Computed values

| formula | symmetry | theory | ¹¹⁹Sn Mössbauer quadrupole splitting ΔE_Q [mm/s] |
|---|---|---|---|
| Cs3Sn2H4F7 | C2/m | r²SCAN+rVV10 | 3.80 |
| Gd2SnS2Br4 | P-3m1 | r²SCAN+rVV10 | 0.27 |
| trigonal Gd2SnSe2I4 | P-3m1 | r²SCAN+rVV10 | 0.10 |